Simulation summary

Compound & Symmetry & Functional & Remark & net magnetic moment μ [μ_B/atom] \\
\hline
Re$_2$Nb$_3$Hf$_9$ & No. 194 & r2SCAN meta-GGA & - & 0.00 \\
MnNi2 & I4/mmm & r2SCAN+rVV10 & - & 0.00 \\
MgCr2Be3 & P63/mmc & r2SCAN meta-GGA & - & 0.00 \\
PtO$_2$ (platinum dioxide) & No. 60 & r2SCAN+rVV10 & - & 0.00 \\
MnO(OH) (manganese oxyhydroxide) & No. 7 & r2SCAN meta-GGA & - & 0.00 \\
LiNbN2 & Pnma & r2SCAN meta-GGA & - & 0.00 \\
MgY$_2$S$_2$F$_4$ & No. 107 & r2SCAN meta-GGA & - & 0.00 \\
FeSiO$_3$ (ferrous metasilicate) & No. 15 & r2SCAN+U & - & 0.00 \\
Sr3LuNiO6 & R-3c & r2SCAN meta-GGA & the magnetic order is undecided & 0.09 \\
LaBiOSe2 & P21/m & r2SCAN+D4 & - & 0.00 \\
Be$_2$PtK & No. 166 & r2SCAN+rVV10 & - & 0.00 \\
Al$_4$IrSrSi$_2$ & No. 123 & GGA-PBE & - & 0.00 \\